crystal & system & functional & remark & result \\
\hline
gas-phase reaction [WCl5]2 → 2 WCl5 & - & a collision-limit estimate on r2SCAN-D4//PBE0-D3(BJ) & not checked against measurements; a ground state's spin is unsure; spin-orbit coupling is treated only roughly; at the collision or kT/h limit & maximum possible log10 k∞ at 300 °C, k∞ in s⁻¹ 13.1; maximum possible log10 k∞ at 400 °C, k∞ in s⁻¹ 13.1 \\
the gas-phase reaction CoH(CO)4 → Co(CO)4 + H & - & a collision-limit estimate on r2SCAN-D4//PBE0-D3(BJ) & not checked against measurements & maximum possible log10 k∞ at 200 °C, k∞ in s⁻¹ -12.1; maximum possible log10 k∞ at 300 °C, k∞ in s⁻¹ -7.0; maximum possible log10 k∞ at 400 °C, k∞ in s⁻¹ -3.4 \\
gas-phase reaction In(acnac)3 → In(acnac)2 + acnac & acnac: 4-methylamino-3-penten-2-onato & a collision-limit estimate on ωB97M(2)//PBE0-D3(BJ) & not checked against measurements & maximum possible log10 k∞ at 200 °C, k∞ in s⁻¹ -19.0; maximum possible log10 k∞ at 300 °C, k∞ in s⁻¹ -11.9; maximum possible log10 k∞ at 400 °C, k∞ in s⁻¹ -6.9 \\
gas-phase reaction HfH(OMe)3 → HfH(OMe)2 + OMe & - & a collision-limit estimate on PBE0-D3(BJ) & not checked against measurements & maximum possible log10 k∞ at 200 °C, k∞ in s⁻¹ -35.5; maximum possible log10 k∞ at 300 °C, k∞ in s⁻¹ -25.9; maximum possible log10 k∞ at 400 °C, k∞ in s⁻¹ -19.1 \\